Computed values

| Formula | Method | Remark | Result |
|---|---|---|---|
| Sr0.5Pb0.5Ti0.5Ge0.5O3–K0.5Na0.5TaO3 heterointerface, strained to SrTiO3 (001) | a dielectric-dependent hybrid + SOC | this method failed a lab check: barrier for electrons | electron barrier from the first layer into the second -0.704 eV |
| GaAsP (P fraction 0.1875)–InGaP (In fraction 0.3125) heterointerface, strained to AlAs0.1875P0.8125 (001) | HSE06 + SOC | - | electron barrier from the first layer into the second 0.023 eV; hole barrier from the first layer into the second 0.432 eV; theoretical first layer's gap 1.649 eV; theoretical second layer's gap 2.104 eV |
| Al0.5Ga0.5P/GaAs0.0625P0.9375 on Al0.5Ga0.5P(001) | HSE06 + SOC | - | electron barrier from the first layer into the second 0.300 eV; hole barrier from the first layer into the second -0.352 eV; theoretical first layer's gap 2.233 eV; theoretical second layer's gap 2.181 eV |
| In0.0625Ga0.9375As0.25P0.75–In0.0625Al0.8125Ga0.125P heterointerface, strained to GaP (001) | HSE06 + SOC | - | electron barrier from the first layer into the second -0.453 eV; hole barrier from the first layer into the second 0.682 eV; theoretical first layer's gap 1.933 eV; theoretical second layer's gap 2.162 eV |
| In0.4375Al0.5625As/In0.5625Al0.4375As0.5625P0.4375 on InP(110) | HSE06 + SOC | - | electron barrier from the first layer into the second -0.029 eV; hole barrier from the first layer into the second 0.079 eV; theoretical first layer's gap 1.497 eV; theoretical second layer's gap 1.548 eV |
| InAs/GaAs0.1875Sb0.8125 on GaSb(001) | HSE06 + SOC | - | electron barrier from the first layer into the second 0.631 eV; hole barrier from the first layer into the second -0.523 eV; theoretical first layer's gap 0.263 eV; theoretical second layer's gap 0.371 eV |
| La0.5Bi0.5ScO3/SrZr0.25Sn0.75O3 on BaSnO3(001) | a dielectric-dependent hybrid + SOC | this method failed a lab check: barrier for electrons | electron barrier from the first layer into the second 0.071 eV |
| In0.1875Ga0.8125As0.0625Sb0.9375–InAs heterointerface, strained to GaSb (001) | HSE06 + SOC | - | electron barrier from the first layer into the second -0.721 eV; hole barrier from the first layer into the second 0.603 eV; theoretical first layer's gap 0.380 eV; theoretical second layer's gap 0.263 eV |
| SiSn (Sn fraction 0.0625)–SiGe (Ge fraction 0.15625) heterointerface, strained to Si0.75Ge0.25 (001) | HSE06 + SOC | - | electron barrier from the first layer into the second -0.011 eV; hole barrier from the first layer into the second 0.053 eV; theoretical first layer's gap 0.967 eV; theoretical second layer's gap 1.009 eV |
| In0.0625Al0.9375Sb/InAs0.875Sb0.125 on GaSb(001) | HSE06 + SOC | - | electron barrier from the first layer into the second -1.376 eV; hole barrier from the first layer into the second 0.109 eV; theoretical first layer's gap 1.402 eV; theoretical second layer's gap 0.135 eV |
| K0.5Ag0.5TaO3–Ca0.5Pb0.5SnO3 heterointerface, strained to Ca0.5Pb0.5SnO3 (001) | a dielectric-dependent hybrid + SOC | this method failed a lab check: barrier for electrons | electron barrier from the first layer into the second 0.277 eV |
| GaSb–InAsP (P fraction 0.25) heterointerface, strained to GaSb (001) | HSE06 + SOC | - | electron barrier from the first layer into the second -0.756 eV; hole barrier from the first layer into the second 0.602 eV; theoretical first layer's gap 0.589 eV; theoretical second layer's gap 0.435 eV |
| In0.375Ga0.625As/InP on InP(110) | HSE06 + SOC | - | electron barrier from the first layer into the second 0.325 eV; hole barrier from the first layer into the second 0.484 eV; theoretical first layer's gap 0.575 eV; theoretical second layer's gap 1.384 eV |
| β-(Al0.25Ga0.75)2O3–β-(Al0.75Ga0.25)2O3 heterointerface, strained to β-Al1.25Ga0.75O3 (001) | a dielectric-dependent hybrid + SOC | - | electron barrier from the first layer into the second 1.017 eV; theoretical first layer's gap 5.703 eV; theoretical second layer's gap 6.972 eV |
| Al0.5625Ga0.4375As0.6875P0.3125–AlAs heterointerface, strained to GaAs (001) | HSE06 + SOC | - | electron barrier from the first layer into the second -0.075 eV; hole barrier from the first layer into the second 0.156 eV; theoretical first layer's gap 1.890 eV; theoretical second layer's gap 1.971 eV |
| MgSSe (Se fraction 0.8125)–InP heterointerface, strained to InP (110) | HSE06 + SOC | this method failed a lab check: barrier for electrons | electron barrier from the first layer into the second -0.759 eV |